Calculated properties

Compound	Symmetry	Theory	Theoretical band gap [eV]
BaB2F8	C2/m, no. 12	HSE06 hybrid DFT	10.76
Si4H9Cl5	P1, no. 1	r2SCAN+D4	3.14
CdPt3O6	Cmmm	r2SCAN meta-GGA	0.43
Ba2ThHfO6	R-3	HSE06 hybrid DFT	5.67
Y6Ir2Al	Immm	r2SCAN meta-GGA	0.00
CsH4F5	I-4, no. 82	HSE06 hybrid DFT	9.78
CsScF4	P4/mmm	HSE06 hybrid DFT	8.42
VAgCs2S4	Fddd, no. 70	HSE06 hybrid DFT	2.41
Ge4ICl	P3m1, no. 156	r2SCAN+D4	0.18
Ti3Na5O8	F222, no. 22	HSE06 hybrid DFT	0.70
LaSiTe3	P2_1/c, no. 14	HSE06 hybrid DFT	2.03
Tl3SeF	Cmcm, no. 63	HSE06 hybrid DFT	0.78